First-principles data

- amorphous phase of In-Ga-Zn-O with 4:1:1 cation stoichiometry, O atom (bonded to 4 In; 3.38 Å from the defect) at interstitial H (charge +1; as a hydroxyl; nearest metals In at 2.4 Å, In at 2.6 Å, In at 2.7 Å, Ga at 2.8 Å and Ga at 2.8 Å): r²SCAN (remark: such values missed their lab check; a learned potential made the glass; includes a lasting rearrangement of the glass) quadrupole coupling C_Q of ¹⁷O -1.41 MHz, field-gradient asymmetry η 0.53
- single antimony adatom at an A-type step, with its square microfacet, on Re(0001): r2SCAN+rVV10 (remark: this method missed its lab check on barriers) hopping barrier on the upper terrace 0.079 eV, hopping barrier along the step's foot 0.902 eV, barrier for descending the step by a hop, from its upper edge 0.363 eV, Ehrlich-Schwoebel barrier by a hop (descent saddle less terrace saddle) 0.293 eV, barrier for descending the step by exchange, from its upper edge 0.686 eV, Ehrlich-Schwoebel barrier by exchange (descent saddle less terrace saddle) 0.616 eV
- gaseous In(MeCp), name: (methylcyclopentadienyl)indium: binary-encounter-Bethe (BEB) theory on G0W0 levels//ωB97X-D3(BJ) (remark: not checked against measurements) total electron-impact ionization cross section at 70 eV 20.0 Å², total electron-impact ionization cross section at 100 eV 19.3 Å², total electron-impact ionization cross section at 200 eV 15.3 Å², total electron-impact ionization cross section at 500 eV 9.03 Å², total electron-impact ionization cross section at 1000 eV 5.51 Å²
- reaction Rh(acac)(cod)* → Rh(cod)* + acac* on Rh(111) precovered with 11.4 Al per nm², 1.57 nm² cell, acac: acetylacetonate, cod: 1,5-cyclooctadiene: harmonic transition-state theory on rev-vdW-DF2 (remark: this method missed its lab check on clean surfaces' barriers; the layer has a lower arrangement that the search missed; the search may have missed a lower arrangement of the layer; may be too fast, as any rise to the separated fragments isn't counted) log10 of the reaction probability per collision from the gas (300 °C) 0.0
- 4H-SiC, Ni dopant on a Si site, 4H polytype, hexagonal (h) Si site, charge -2, 2 unpaired electrons, no free-carrier scattering, 1e20 defects/cm³: r2SCAN + T-matrix and Boltzmann transport (remark: this method missed its lab check on dopants that give free carriers; the defect's scattering is probably a little low; leaves out scattering by the defect's spin or reorientation) mean phonon-defect scattering rate from the force-constant change alone (2 THz) 0.52 ns⁻¹, mean phonon-defect scattering rate from the force-constant change alone (3 THz) 3.0 ns⁻¹, mean phonon-defect scattering rate from the force-constant change alone (4 THz) 13 ns⁻¹, mean phonon-defect scattering rate from the force-constant change alone (6 THz) 150 ns⁻¹, mean phonon-defect scattering rate from the force-constant change alone (8 THz) 150 ns⁻¹, mean phonon-defect scattering rate from the force-constant change alone (12 THz) 92 ns⁻¹
- amorphous GaZnO_x (Ga/Zn = 1/1), O atom (bonded to 3 Ga; 2.93 Å from the defect) at an O vacancy holding two H (charge 0; as two H on metals; the missing O was bonded to 2 Ga and 1 Zn; nearest metals Ga at 1.7 Å, Ga at 2.9 Å, Ga at 3.1 Å, Zn at 3.6 Å and Ga at 3.7 Å): r²SCAN (remark: such values missed their lab check; a learned potential made the glass; includes a lasting rearrangement of the glass) quadrupole coupling C_Q of ¹⁷O 4.73 MHz, field-gradient asymmetry η 0.45
- rutile GeO2, Cr dopant on a Ge site, net spin 1 μB at charge +1 and 2 μB at charge 0: HISS + one-dimensional multiphonon theory with HSE06 coupling (remark: a lower electronic state was found; other routes probably dominate; depends on where the coupling is taken; such values missed their lab check badly, and real capture can be far faster) direct multiphonon capture cross-section at 300 K (hole capture at charge 0) 8.2e-20 cm²
- heavily Zn-doped GaAlAs2 (P-4m2) with 3.12% substitution on the Al sublattice (3.4×10²⁰ cm⁻³), ordered alloy, periodic array of neutral dopants, at the undoped r2SCAN lattice, no spin-orbit coupling: r²SCAN (remark: the same calculation in HSE06 missed its lab check) calculated change in the band gap on doping (between the host-like band edges) -0.044 eV
- an SnS-type monolayer of SnGeSeTe (Ge and Se above, Sn and Te below), lowest form kept from a search in a 2×2 cell, on the polar form's lattice, space group Cmm2: r2SCAN+rVV10 (remark: not checked against measurements; the gap closes away from the polar form, so it's sensitive to the k-mesh; only roughly relaxed, and may have returned to the polar or another known form) energy relative to the polar form 48.00 meV per 4-atom cell
- cleavage of the Si–C bond in Si(OH)3-CH3, a molecular model of low-k organosilicate glass, by the HF2⁻ ion in water, 2 further explicit waters, etchant at 1 mol/L, associative path: DLPNO-CCSD(T)/CBS//B3LYP-D4 plus ωB97M-V/SMD solvation (remark: this method missed its lab check) Gibbs energy barrier at 25 °C (largest rise from the reactants or any minimum reached first) 154.6 kJ/mol, log10 of the Eyring rate per bond in s⁻¹ (25 °C, 1 mol/L of etchant) -14.3
- H-Si(100)(2×1) with one Si-H bond on each dimer atom, one impact of a neutral 25 eV Kr atom, incident along the normal, aimed at a point 0.1 Å from the highest Si atom, on a line that passes 0.58 Å from H 1.4 Å above the top and 0.10 Å from Si at the top, slab at 0 K: PBEsol on r2SCAN geometries (remark: not checked against measurements; not converged with the k-mesh; one trajectory, not a mean) lasting energy change (of the relaxed slab and whatever left it, at rest, over the untouched slab and the free projectile) 6.89 eV
- hafnium zirconium oxide HfZrO4 [Pc], Y-N pair (Y_Zr–N_O), an ordered alloy, in its lowest form at each charge: HSE06 (remark: not checked against measurements) transition level above valence band (+1/0) 2.01 eV, pressure coefficient of the transition level's height above the valence band (+1/0) -9 meV/GPa, pressure coefficient of the transition level's depth below the conduction band (+1/0) 20 meV/GPa
- AlN(0001), with OH on three in four of the top Al atoms and H2O on the rest, band of the bend of OH bonded to Al (mixed with the torsion of OH2 bonded to Al; Al-O stretch of OH bonded to Al; the lower in wavenumber of 2 such; 5 modes per cell), 1.0 nm² cell: rev-vdW-DF2 (remark: the slab has an unscreened polarization field) harmonic wavenumber (intensity-weighted mean) 808 cm-1
- Nb diffusion along the [1-210] symmetric tilt boundary with a (10-12) boundary plane in hcp Ru: r²SCAN (remark: this method missed its lab check) energy of the substitutional Nb above the most stable state of Nb there 0.00 eV, energy of the pair of substitutional Nb and a vacancy on Ru sites above the most stable state of Nb there 1.47 eV
- missing oxygen atom with 2 added hydrogen atoms near the interface of o-Hf0.5Zr0.5O2(100) on a-SiO2, 5.9 Å into the orthorhombic Hf0.5Zr0.5O2 from interface 1: HSE06 (remark: one site in one model; the passivant doesn't stay bonded at the defect; not checked against measurements) binding energy (positive if bound) relative to 2 free H atoms (Fermi level at the VBM of orthorhombic Hf0.5Zr0.5O2) 9.84 eV
- reaction vtms* → Si(CH3)2(CHCH2)* + CH3* on Al/Cu-terminated η2-CuAl(001) (axes b < c < a), vtms: vinyltrimethylsilane, SiC5H12: harmonic transition-state theory on r2SCAN+rVV10//rev-vdW-DF2 (remark: the same calculation in rev-vdW-DF2 missed its lab check on barriers) log10 of the forward rate constant in s⁻¹ (200 °C) -4.5, log10 of the forward rate constant in s⁻¹ (300 °C) -1.5, log10 of the forward rate constant in s⁻¹ (400 °C) 0.6, log10 of the backward rate constant in s⁻¹ (300 °C, per site at unit coverages) -2.4, log10 of the reaction probability per collision from the gas (300 °C) -5.2